Simulation summary

1. cubic Cd₃SnSe₄ (Pm3̄m, no. 221): PET-OMAD-S (machine-learned potential) bulk modulus 63 GPa
2. rhombohedral Ti₃Si₄C₇ (R3m, no. 160): SevenNet-0 (machine-learned potential) bulk modulus 198 GPa
3. rhombohedral SnPb₄Ge₅ (R3m, no. 160): PET-MAD-S 1.6 (machine-learned potential) bulk modulus 46 GPa
4. monoclinic Tl₃InP₂Bi₂ (C2, no. 5): MACE-MPA-0 (machine-learned potential) bulk modulus 37 GPa